gas-phase dissociative electron attachment e⁻ + Mg(iPr)2 → Mg(iPr)⁻ + iPr by B2GP-PLYP-D3(BJ)//ωB97X-D3(BJ) (remark: not checked against measurements) => thermodynamic threshold energy at 0 K 1.18 eV
the gas-phase ion-pair formation e⁻ + BMe2Ph → BMePh⁺ + CH3⁻ + e⁻ by B2GP-PLYP-D3(BJ)//ωB97X-D3(BJ) (remark: not checked against measurements) => thermodynamic threshold energy at 0 K 10.06 eV
gas-phase dissociative ionization e⁻ + SeCl(NEt2) → SeCl⁺ + NEt2 + 2 e⁻ by ωB97M-V//ωB97X-D3(BJ) (remark: not checked against measurements) => thermodynamic threshold energy at 0 K 11.60 eV
the gas-phase dissociative ionization e⁻ + LaH(OiPr)2 → LaH(OiPr) + OiPr⁺ (rearranged) + 2 e⁻ by PBE0-D3(BJ)//ωB97X-D3(BJ) (remark: not checked against measurements) => thermodynamic threshold energy at 0 K 10.30 eV